A Li_{Ge} center in pyrochlore indium germanate (1-in-8 replacement) was studied in r2SCAN+rVV10, where its net spin magnetisation per cell equals 3 Bohr magnetons and its maximum site-projected spin moment equals 0.320 Bohr magnetons.
Within r2SCAN meta-GGA, a Sb_{S} center in a sheet of SnSSe (1-in-12 replacement) is found to have a net spin magnetisation per cell of 1 Bohr magnetons and a maximum site-projected spin moment of 0.332 Bohr magnetons.
Ta substituting for W in CaWO4 (I41/amd) (1 in 6) was studied in optB88-vdW, where its net spin magnetisation per cell equals 0.999 Bohr magnetons and its maximum site-projected spin moment equals 0.178 Bohr magnetons.
Within r2SCAN meta-GGA, a Si_{Sb} center in Cs₂SnSb₂ (C2/c, no. 15) (1-in-12 replacement) is found to have a net spin magnetisation per cell of 1 Bohr magnetons and a maximum site-projected spin moment of 0.365 Bohr magnetons.
Within r2SCAN meta-GGA, a W_{K} center in cubic perovskite potassium tantalate (1-in-8 replacement) (remark: doubtful: the moment doesn't fit the electron count, so bands are partly filled on this k-mesh) is found to have a net spin magnetisation per cell of 3.804 Bohr magnetons and a maximum site-projected spin moment of 2.945 Bohr magnetons.
Within DFT (PBEsol), a Ba_{K} center in Rb₃KCu₂P₂ (Pm, no. 6) (1-in-6 replacement) (remark: doubtful) is found to have a net spin magnetisation per cell of 0.199 Bohr magnetons and a maximum site-projected spin moment of 0.015 Bohr magnetons.
A Mo_{Sn} center in stannite copper cadmium tin sulfide (1-in-5 replacement) was studied in PBEsol+SOC (remark: doubtful: the moment doesn't fit the electron count, so bands are partly filled on this k-mesh), where its net spin magnetisation per cell equals 1.759 Bohr magnetons, its maximum site-projected spin moment equals 1.226 Bohr magnetons and its largest orbital moment magnitude on any atom equals 0.050 Bohr magnetons.
A Cu_{Fe} center in LiLa₂FeO₆ (R-3, no. 148) (1-in-4 replacement) was studied in TASK (remark: not the ground state), where its net spin magnetisation per cell equals 9.002 Bohr magnetons and its maximum site-projected spin moment equals 2.797 Bohr magnetons.
Within r2SCAN meta-GGA, a Cl_{O} center (site 4 of 6) in TaNbO₅ (P2/m, no. 10) (1-in-20 replacement) is found to have a net spin magnetisation per cell of 1 Bohr magnetons and a maximum site-projected spin moment of 0.255 Bohr magnetons.
A Na_{Sr} center in scheelite-type strontium molybdate (1-in-8 replacement) was studied in r2SCAN meta-GGA, where its net spin magnetisation per cell equals 0.995 Bohr magnetons and its maximum site-projected spin moment equals 0.065 Bohr magnetons.
Within DFT (PBEsol), a neutral Li_{In} center in orthorhombic lithium thioindate (supercell size: 32 atoms) (remark: doubtful: the moment doesn't fit the electron count, so bands are partly filled on this k-mesh) is found to have a net spin magnetisation per cell of 1.694 Bohr magnetons and a maximum site-projected spin moment of 0.209 Bohr magnetons.
A Fe_{Cu} center in YZrCu₄Si₄ (P4/mmm, no. 123) (12.5% Fe doping) was studied in r2SCAN meta-GGA (remark: doubtful), where its net spin magnetisation per cell equals 1.895 Bohr magnetons.
Within DFT-LDA, a neutral v_{C} center in CsRbC₂ (Pnma, no. 62) (supercell size: 32 atoms) is found to have a net spin magnetisation per cell of 2 Bohr magnetons and a maximum site-projected spin moment of 1.534 Bohr magnetons.
A Ru_{Ir} center in Mg₂IrInO₆ (R3, no. 146) (1-in-4 replacement) was studied in TASK (remark: not the ground state), where its net spin magnetisation per cell equals 9 Bohr magnetons and its maximum site-projected spin moment equals 2.159 Bohr magnetons.
Within DD-RSH-CAM, a neutral v_{Ca} center in Ca₂CrTaO₆ (C2/m, no. 12) (supercell size: 40 atoms) (remark: not the ground state) is found to have a net spin magnetisation per cell of 10 Bohr magnetons and a maximum site-projected spin moment of 2.607 Bohr magnetons.
Au substituting for Zn in Ba2ZnAs2 (C2/c) (1 in 6) was studied in DFT (PBEsol) (remark: doubtful), where its net spin magnetisation per cell equals 0.048 Bohr magnetons and its maximum site-projected spin moment equals 0.002 Bohr magnetons.